First-principles data

adsorbed Al(CH3)3 splitting into adsorbed Al(CH3)2 and adsorbed CH3 on the Al-terminated (100) facet of RuAl, precovered with 11.2 CO nm⁻², 1.07 nm² cell by r²SCAN+rVV10//rev-vdW-DF2 (remark: the same calculation in rev-vdW-DF2 missed its lab check on clean surfaces' barriers; the surface itself rearranges; the layer rearranges into a higher form than its reference, and a lower one may exist; the path may rise further; only an estimate, as no saddle converged) → transition-state level on the energy profile, with the gas-phase reactant as zero 3.47 eV
the reaction IrH(CO)4* → Ir(CO)4* + H* on Ir(111) precovered with 5.8 NH per nm², 1.03 nm² cell by r²SCAN+rVV10//rev-vdW-DF2 (remark: the same calculation in rev-vdW-DF2 missed its lab check on clean surfaces' barriers; the layer rearranges into a higher form than its reference, and a lower one may exist) → transition-state level on the energy profile, with the gas-phase reactant as zero -3.24 eV
step HCOOH* → COOH* + H* on p-cymene-precovered Ru(10-15) (0.6 p-cymene/nm²), 1.69 nm² cell, cymene: p-cymene by r²SCAN+rVV10//rev-vdW-DF2 (remark: the same calculation in rev-vdW-DF2 missed its lab check on clean surfaces' barriers; the search may have missed a lower arrangement of the layer; any barrier to entering the layer is left out) → transition-state level on the energy profile, with the gas-phase reactant as zero -1.21 eV
the reaction (CH3)2NNH2* → N(CH3)2* + NH2* on Rh(111) precovered with 1.9 (Cp) per nm², 1.57 nm² cell by rev-vdW-DF2 (remark: this method missed its lab check on clean surfaces' barriers; any barrier to entering the layer is left out) → transition-state level on the energy profile, with the gas-phase reactant as zero -0.95 eV
elementary step MoO2Br2* → MoOBr2* + O* on the Si termination of Mo3Si(110) at 14.8 nm⁻² H precoverage, 1.35 nm² cell by r²SCAN+rVV10//rev-vdW-DF2 (remark: the same calculation in rev-vdW-DF2 missed its lab check on clean surfaces' barriers; the barrier may be too high, as the path starts above the reactants' lowest state; the layer rearranges into a higher form than its reference, and a lower one may exist) → transition-state level on the energy profile, with the gas-phase reactant as zero -2.30 eV, transition-state destabilization relative to the clean surface, both energies referenced to the gas (positive = less stable) 0.50 eV
the reaction Si3H8* → SiH3SiHSiH3* + H* on Si-terminated tetragonal WSi2(112) precovered with 6.4 Br per nm², 1.24 nm² cell by rev-vdW-DF2 (remark: this method missed its lab check on clean surfaces' barriers; the layer has a lower arrangement that the search missed; the surface itself rearranges; the layer rearranges into a higher form than its reference, and a lower one may exist) → transition-state level on the energy profile, with the gas-phase reactant as zero 0.60 eV, transition-state destabilization relative to the clean surface, both energies referenced to the gas (positive = less stable) 0.83 eV
HCOOH* → CHOH* + O* on Mo(110) already carrying 2.7 × 10¹⁴ CH2CHCH2/cm², 1.12 nm² cell by rev-vdW-DF2 (remark: this method missed its lab check on clean surfaces' barriers; any barrier to entering the layer is left out) → transition-state level on the energy profile, with the gas-phase reactant as zero -1.08 eV
the reaction Co(CH2CHCH2)(CO)3* → Co(CH2CHCH2)(CO)2* + CO* on Co/Si-terminated CoSi(100) precovered with 2.6 CH2CHCH2 per nm², 1.56 nm² cell by rev-vdW-DF2 (remark: this method missed its lab check on clean surfaces' barriers; the barrier may be too high, as the path starts above the reactants' lowest state; any barrier to entering the layer is left out) → transition-state level on the energy profile, with the gas-phase reactant as zero -0.65 eV